First-principles data

GeRh$_2$SiSr (P4/nmm), (110) slab, 6.3 Å slab by DFT-r2SCAN → mean NN distance 2.568 Å, height difference between the highest and lowest nuclei in the film 4.423 Å, closest atom–atom distance 2.337 Å